| Crystal | System | Theory | Remark | Result |
|---|---|---|---|---|
| bare tungsten(110) | reaction [C4H9S]* + HfI4 → I* + [C4H9S]HfI3 at a full inhibitor layer of butanethiol (bound by BuSH → C4H9S* + ½ H2; 6.1 per nm²), less one molecule per cell,, surface cell area 1.48 nm², p = 10 Pa | transition-state theory on rev-vdW-DF2//r2SCAN+rVV10 | not checked against measurements; from a constrained structure, not a true saddle; the reference layer relaxed to a lower form; the top may be a constrained point on the way into the layer; with estimated vibrations | log10(k/s⁻¹) from the adsorbed state at 250 °C -12.0 |
| amorphous HfO₂ with a surface F density of 6.7 nm⁻² | reaction MoCl5 → MoCl4* + Cl* at a full inhibitor layer of (dimethylamino)trimethylsilane (bound by SiMe3(NMe2) + F* → C2H6N* + SiC3H9F; 2.5 per nm²), surface cell area 1.19 nm², p = 10 Pa | transition-state theory on rev-vdW-DF2//r2SCAN+rVV10 | not checked against measurements; one patch of a glass that a learned potential made; the slab has a lower form; with estimated vibrations | log10(k/s⁻¹) from the adsorbed state at 400 °C 4.4 |
| bare Cu(111) | reaction HfCp2Me2 → HfC11H13* + CH3* (HfCp2Me2 = bis(cyclopentadienyl)dimethylhafnium) at a full inhibitor layer of acetic acid (bound by AcOH → C2H3O2* + ½ H2; 6.7 per nm²), less one molecule per cell,, 1.48 nm² cell, gas at 10 Pa | transition-state theory on optB88-vdW//r2SCAN+rVV10 | not checked against measurements; an unconfirmed saddle; the inhibitors move aside, over an unknown barrier; with estimated vibrations | log10(k/s⁻¹) from the adsorbed state at 250 °C -4.6 |
| amorphous Al₂O₃ with 7.2 OH/nm² | reaction [C7H5O2]* + MoCl5 → Cl* + [C7H5O2]MoCl4* at a full inhibitor layer of benzoic acid (bound by PhCOOH + OH* → C7H5O2* + H2O; 4.5 per nm²), less one molecule per cell,, surface cell area 1.11 nm², p = 10 Pa | transition-state theory on HSE06-D3(BJ)//r2SCAN+rVV10 | not checked against measurements; from a constrained structure, not a true saddle; one patch of a glass that a learned potential made; the slab has a lower form; with estimated vibrations | log10(k/s⁻¹) from the adsorbed state at 400 °C -5.8 |
| amorphous SiO2 with 4.1 OH per nm² | reaction O-[C3H9Si]* + AlHMe2 → O-AlHMe* + [C3H9Si]Me (AlHMe2 = hydridodimethylaluminium) at a full inhibitor layer of (dimethylamino)trimethylsilane (bound by SiMe3(NMe2) + H* → SiC3H9* + C2H7N; 2.8 per nm²), 1.45 nm² cell, gas at 10 Pa | transition-state theory on rev-vdW-DF2//r2SCAN+rVV10 | not checked against measurements; one patch of a glass that a learned potential made; the slab has a lower form; with estimated vibrations | log10(k/s⁻¹) from the adsorbed state at 250 °C 0.9 |
| bare ruthenium(0001) | reaction [C9H15N2]* + Ru(EtCp)2 → EtCp* + [C9H15N2]Ru(EtCp)* (Ru(EtCp)2 = bis(ethylcyclopentadienyl)ruthenium) at a full inhibitor layer of 1,3-diisopropylimidazol-2-ylidene (bound by IiPr → C9H15N2* + ½ H2; 1.9 per nm²), surface cell area 1.57 nm², p = 10 Pa | transition-state theory on rev-vdW-DF2//r2SCAN+rVV10 | not checked against measurements; from a constrained structure, not a true saddle; with estimated vibrations | log10(k/s⁻¹) from the adsorbed state at 250 °C -45.2 |
| β-Si3N4(0001) with 6.0 OH and 6.0 NH per nm², carrying the product of O-H* + Mo(C6H6)2 → O-Mo(C6H6)(C6H6·H)* | reaction Mo(C6H6)(C6H6·H)* + H2 → MoH(C6H6)(C6H6·H)* + H* (with that H on an atom that held the fragment), surface cell area 1.50 nm², p = 10 Pa | transition-state theory on rev-vdW-DF2//r2SCAN+rVV10 | not checked against measurements; a higher saddle may lie on the way; a lower path may exist; the slab has a lower form; with estimated vibrations | log10(k/s⁻¹) from the adsorbed state at 250 °C 2.2 |
| native oxide of tungsten, modeled as amorphous WO₃ with 4.1 OH per nm² | reaction [C4H9O3P]H* + MoO2Cl2 → [C4H9O3P]MoO2Cl* + HCl at a full inhibitor layer of butylphosphonic acid (bound by BuPO3H2 + OH* → PC4H10O3* + H2O; 1.4 per nm²), surface cell area 1.46 nm², p = 10 Pa | transition-state theory on rev-vdW-DF2//r2SCAN+rVV10 | not checked against measurements; one patch of a glass that a learned potential made; with estimated vibrations | log10(k/s⁻¹) from the adsorbed state at 400 °C 9.8 |